| crystal | symmetry | method | remark | formation energy [eV/atom] |
|---|---|---|---|---|
| CaZnO2 | Cm | DFT (PBE) | - | -2.1 |
| monoclinic BiGaS3 | P21/m, no. 11 | AM05 | doubtful: it includes the strain energy of another functional's geometry | -0.5 |